DFT results

| crystal | space group | system | method | remark | top optical phonon [cm⁻¹] |
|---|---|---|---|---|---|
| TaMn$_{4}$Ru intermetallic | F$\bar{4}$3m, cubic | ε$_{biax}$ = +1% in the (111) plane | DFT-HSE06 | without LO-TO splitting | 382 |
| lithium thallium iodide LiTlI$_{2}$ | Cmcm, orthorhombic | - | DFT-PBEsol | without LO-TO splitting | 316 |